DFT results

According to PET-OMAD-S (machine-learned potential), Ti₄NbCN₄ (space group I4/mmm, no. 139) has an E_f of -1.66 eV atom⁻¹.

At the DFT (r2SCAN) level, a neutral Au monovacancy (VAu) in AuCu₄ (space group C2/m, no. 12) (supercell size: 30 atoms, chemical potential limit: Au-rich) shows an E_form of 1.54 eV.

At the vdW-DF2 level, a neutral Au antisite on the Ag site (AuAg) in SrAu₂AgZn₂ (space group P-3m1, no. 164) (36 atoms/cell) (remark: doubtful) shows an electronic DOS in a window of about ±0.4 eV centered on the Fermi energy of 0.394 states/eV per atom.

According to hybrid DFT (HSE06), a neutral Si interstitial (Siᵢ) in LaYAuSi₃ (space group Fmmm, no. 69) (24-atom supercell, referenced to the pure elements) (remark: doubtful: it includes the strain energy of another functional's geometry) has an E_form of 2.53 eV.

According to DFT (r2SCAN), Ta incorporated on the Co sublattice (TaCo) in Co₂B (space group I4/mcm, no. 140) (substitution level 1/16) has an electronic DOS in a window of about ±0.4 eV centered on the Fermi energy of 0.646 states/eV per atom, a spin polarization near the Fermi level of -45.82 %, a total spin moment per cell of 17.51 Bohr magnetons and a maximum local spin moment of 1.656 Bohr magnetons.

According to DFT (r2SCAN), Lu incorporated on the La sublattice (LuLa) in LaCo₂ (space group P6/mmm, no. 191) (substitution level 1/8) has an electronic DOS in a window of about ±0.4 eV centered on the Fermi energy of 0.685 states/eV per atom, a spin polarization near the Fermi level of -22.47 %, a total spin moment per cell of 18.76 Bohr magnetons and a maximum local spin moment of 1.612 Bohr magnetons.

According to HSE12, FeCoPt₃Ni₄ (space group Cm, no. 8) has a calculated band gap of 0.00 eV.

At the hybrid DFT (HSE06) level, vanadium incorporated on the Si sublattice (site 5 of 5) in 15R-SiC (substitution level 1/35) shows a calculated highest occupied to lowest unoccupied eigenvalue gap of 2.392 eV, a total spin moment per cell of 1 Bohr magnetons and a maximum local spin moment of 1.010 Bohr magnetons.